Simulation summary

r2SCAN run on Si (silicon) (Fd-3m), Mo on Si's site at the Frank partial of interstitial type, Burgers vector 1/3⟨111⟩, line along ⟨110⟩, fault plane (111), core structure: 5/7 ring, with every atom fourfold, one defect per 15.4 Å of line (remark: this method missed its lab check) finished: defect–dislocation interaction energy, attraction counted as positive, Fermi energy 0.16 eV above the valence band edge = 1.50 eV, defect–dislocation interaction energy, attraction counted as positive, Fermi energy 0.42 eV above the valence band edge = 1.47 eV
r2SCAN run on SiC (silicon carbide) (P63mc), interstitial C at the Si core of the basal 90° Shockley partial, 4H polytype, Burgers vector 1/3⟨1-100⟩, line along ⟨11-20⟩, glide plane (0001), core structure: glide set, with the single-period reconstruction, one defect per 12.3 Å of line (remark: this method missed its lab check in Si; may include the metastable core's own relaxation) finished: Eb to the dislocation (q = 0, Eb > 0 attractive) = 3.85 eV, Eb to the dislocation (q = +1, Eb > 0 attractive) = 3.79 eV, Eb to the dislocation (q = -1, Eb > 0 attractive) = 4.52 eV, Eb to the dislocation (q = -2, Eb > 0 attractive) = 4.79 eV